alpha-PdCl2, temperature: 600, doping: 21
functional: scattering in proportion to the density of states in r2SCAN with spin-orbit coupling
n-type Seebeck coefficient S (n = 10²¹ cm⁻³, T = 600 K, τ⁻¹ ∝ DOS): -227 μV/K
S (p-type, 10²¹ cm⁻³, 600 K, 1/τ ∝ DOS): 37 μV/K

PbPtF6 (space group R-3m), temperature: 600, doping: 21
functional: scattering in proportion to the density of states in r2SCAN with spin-orbit coupling
n-type Seebeck coefficient S (n = 10²¹ cm⁻³, T = 600 K, τ⁻¹ ∝ DOS): -15 μV/K
S (p-type, 10²¹ cm⁻³, 600 K, 1/τ ∝ DOS): 173 μV/K

ThMgH6 (space group R-3m), temperature: 600, doping: 21
functional: scattering in proportion to the density of states in r2SCAN with spin-orbit coupling
n-type Seebeck coefficient S (n = 10²¹ cm⁻³, T = 600 K, τ⁻¹ ∝ DOS): -76 μV/K
S (p-type, 10²¹ cm⁻³, 600 K, 1/τ ∝ DOS): 169 μV/K